Q: What does LDA give for SnS (space group Fm-3m) (on the lattice of PbS)?
A: The Poisson's ratio (Hill average) is 0.225, the longitudinal speed of sound in a polycrystal is 4.331 km/s, the transverse speed of sound in a polycrystal is 2.579 km/s and the elastic Debye temperature is 292.7 K.
In the lab, unstrained SnS (Pnma) shows a Poisson's ratio of 0.37 (ultrasonic pulse echo), a longitudinal speed of sound of 3715 m/s (ultrasonic pulse echo) and a transverse speed of sound of 1701 m/s (ultrasonic pulse echo). In the lab, unstrained SnS (orthorhombic layer, Pnma) shows a Debye temperature of 300 K (calorimetric, three-dimensional Debye fit over narrow temperature range).

Task: estimate the GGA-PBEsol result for indium monoantimonide (InSb) (on the lattice of GaSb).
Answer: Poisson's ratio (Hill average) 0.420, longitudinal speed of sound in a polycrystal 4.208 km/s, transverse speed of sound in a polycrystal 1.560 km/s and elastic Debye temperature 172.6 K
Measurements on unstrained InSb (sphalerite, F-43m) find a Poisson's ratio of 0.27. Measurements on unstrained InSb (zincblende, F-43m) find a Debye temperature of 200 K (0 K).